Simulation summary

According to HSE06@PBE, a wurtzite cadmium(II) telluride(10-10) slab (12.1 Å thick layer) has an ionization potential of 5.7 eV. Experiment gives CdTe (F-43m) an ionisation energy of 5.78 eV.
At the optB88-vdW level, a 2D form of Bi3Sb3Se4Te5 (Cm) (1-layer) (remark: doubtful) shows an ionization potential of 5.3 eV.